Calculated properties

With PBE, we obtain for the (10-10) facet of trigonal magnesium zinc oxide (Mg5ZnO6) (P31m, #157) (9.9 Å film) a specific surface energy of 1.34 J m⁻².
Calculations on the (100) surface of BaLi2GeS4 (I-42m) (13.4 Å film) with PBE yield a specific surface energy of 0.40 J m⁻².
With PW91, we obtain for the tetragonal intermetallic Y3Au2(100) surface (P4/mbm, #127) (4.0 Å film) (remark: doubtful: it includes the strain energy of another functional's geometry) a specific surface energy of 1.14 J m⁻².
Calculations on the (11-20) surface of wurtzite GaP (P63mc) (5.7 Å film) with WC yield a specific surface energy of 0.81 J m⁻². Experimentally, GaP (F-43m) has a surface energy of 1.5 J/m² (single crystal, (110) face, indentation bend fracture).
Calculations on the 1T-iridium ditelluride(10-10) surface (10.2 Å film) with SevenNet-0 (machine-learned potential) yield a specific surface energy of 0.37 J m⁻².
Calculations on the rhombohedral NaSbTe2(11-20) surface (R-3m, #166) (10.9 Å film) with LDA (remark: doubtful: it includes the strain energy of another functional's geometry) yield a specific surface energy of 0.51 J m⁻².
Calculations on the monoclinic zirconium(IV) oxide(010) surface (P21/c, #14) (7.8 Å film) with PBEsol yield a specific surface energy of 2.46 J m⁻². When ZrO2 (monoclinic, P21/c) is measured, the mean surface energy is 3.4 J/m² (surface enthalpy, anhydrous surface, averaged over facets, calorimetry on nanoparticles).
With LDA, we obtain for the rhombohedral ordered Mg0.5Zn0.5O(11-20) surface (R-3m, #166) (6.1 Å film) (remark: doubtful: it includes the strain energy of another functional's geometry) a specific surface energy of 2.05 J m⁻².
With PBE+D3(BJ), we obtain for the rhombohedral lithium aluminum disulfide(11-20) surface (R3m, #160) (9.5 Å film) (remark: doubtful: it includes the strain energy of another functional's geometry) a specific surface energy of 0.57 J m⁻².
With PBEsol, we obtain for the orthorhombic zinc silicon nitride(100) surface (13.1 Å film) a specific surface energy of 2.09 J m⁻².
Calculations on the rhombohedral gallium(III) fluoride(10-10) surface (5.7 Å film) with SevenNet-0 (machine-learned potential) yield a specific surface energy of 0.51 J m⁻².
Calculations on the monoclinic intermetallic CoCu(001) surface (P2/m, #10) (18.2 Å film) with PBEsol yield a specific surface energy of 2.05 J m⁻².
Calculations on the wurtzite aluminium nitride(10-10) surface (P63mc, #186) (8.1 Å film) with PET-MAD-S 1.6 (machine-learned potential) yield a specific surface energy of 2.35 J m⁻².
With LDA, we obtain for the trigonal ordered Cd0.5Hg0.5Te(11-20) surface (P3m1, #156) (9.1 Å film) a specific surface energy of 0.27 J m⁻².
Calculations on the antifluorite dimagnesium germanide(311) surface (13.4 Å film) with r2SCAN yield a specific surface energy of 1.30 J m⁻².
Calculations on the (11-20) surface of Li2HCl (R-3m) (11.6 Å film) with PET-MAD-S 1.6 (machine-learned potential) yield a specific surface energy of 0.31 J m⁻².
With SCAN, we obtain for the rhombohedral BeGeAs2(11-20) surface (R3m, #160) (5.7 Å film) (remark: doubtful: it includes the strain energy of another functional's geometry) a specific surface energy of 0.88 J m⁻².
With PBEsol, we obtain for the orthorhombic ditantalum pentoxide(100) surface (Pmmn, #59) (7.7 Å film) a specific surface energy of 0.70 J m⁻².
Calculations on the monoclinic copper germanium selenide(010) surface (Cc, #9) (5.9 Å film) with PBEsol yield a specific surface energy of 0.37 J m⁻².
With PBEsol, we obtain for the trigonal intermetallic Ni2In3(0001) surface (P-3m1, #164) (10.5 Å film) a specific surface energy of 1.23 J m⁻².
Calculations on the (11-20) facet of rhombohedral iron palladium silicide (FePdSi4) (R-3m, #166) (7.5 Å film) with LDA (remark: doubtful: it includes the strain energy of another functional's geometry) yield a specific surface energy of 1.72 J m⁻².
Calculations on the (001) facet of monoclinic barium nickel arsenide (BaNi2As2) (C2/m, #12) (3.9 Å film) with PBEsol yield a specific surface energy of 0.77 J m⁻².
Calculations on the orthorhombic intermetallic CoAgCu3(010) surface (Imm2, #44) (5.4 Å film) with PBEsol yield a specific surface energy of 1.75 J m⁻².
With LDA, we obtain for the (11-20) surface of AuCuSn2 (P-3m1) (8.5 Å film) (remark: doubtful: it includes the strain energy of another functional's geometry) a specific surface energy of 0.99 J m⁻².
Calculations on the trigonal Al2NP(11-20) surface (P3m1, #156) (7.0 Å film) with LDA (remark: doubtful: it includes the strain energy of another functional's geometry) yield a specific surface energy of 0.66 J m⁻².
Calculations on the (010) surface of Mg3Zn2O5 (Immm) (8.5 Å film) with LDA (remark: doubtful: the cell isn't fully relaxed) yield a specific surface energy of 1.10 J m⁻².
Calculations on the (110) facet of cubic vanadium nickel phosphide (VNiP) (F-43m, #216) (7.6 Å film) with PBE (remark: doubtful: it includes the strain energy of another functional's geometry) yield a specific surface energy of 1.42 J m⁻².
With PET-OMAD-S+D3(BJ) (machine-learned potential), we obtain for the tetragonal ordered Sr0.5Ca0.5TiO3(100) surface (I-42m, #121) (10.8 Å film) a specific surface energy of 1.49 J m⁻².
With SCAN, we obtain for the tetragonal BiBaO2Br(100) surface (I4mm, #107) (4.1 Å film) (remark: doubtful: it includes the strain energy of another functional's geometry) a specific surface energy of 0.48 J m⁻².
Calculations on the tetragonal intermetallic TiCoNiAl(110) surface (P4mm, #99) (8.3 Å film) with PET-OMat-S (machine-learned potential) yield a specific surface energy of 1.63 J m⁻².
Calculations on the (11-20) surface of Zn2SSe (R3m) (3.9 Å film) with PET-OMat-S (machine-learned potential) yield a specific surface energy of 0.25 J m⁻².
Calculations on the (110) surface of rock-salt HfC (Fm-3m) (8.1 Å film) with PET-OMat-S (machine-learned potential) yield a specific surface energy of 3.38 J m⁻². Experimentally, HfC (phase not stated) has a mean surface energy of 2.13 J/m² (1723 K, multiphase equilibrium).